{"formula": "Mn at the coincidence interface of Rh(111) with bcc Ta(110)", "case": "one solute atom per 0.75 nm², matched at 6:5 surface cells, rotated by 19.5°, Ta strained by -0.4% and -2.4%", "xc": "RPBE", "remark": "the same calculation in r2SCAN missed its lab check; an idealized interface, with no sites tried inside the Ta; the conductor would break within itself first", "solute-induced change in the work of separation per solute atom in the Rice-Wang model, solute on the Rh side after fracture (negative = embrittling) [eV]": -0.03}
{"formula": "bixbyite indium oxide", "case": "B at the In position (BIn), C2-symmetric In site, charge +2, B relaxed off the site", "xc": "r2SCAN", "minimum boron–oxygen separation within the combined coordination environment of B and its starting site [angstrom]": 1.46, "radial force constant for the shortest B–O contact (counting O atoms neighbouring B or its unrelaxed site) [eV/Å²]": 12.3, "boron–oxygen separation (2nd closest O atom neighbouring B or its initial position) [angstrom]": 1.50, "B–O bond-stretching force constant k (2nd closest O among the neighbours of B and of its original site) [eV/Å²]": 10.0, "B–O distance for the 3rd nearest O atom among the neighbors of B and of its initial site [angstrom]": 1.51, "B–O stretching force constant for the 3rd nearest O among the neighbors of B and of its initial site [eV/Å²]": 5.7}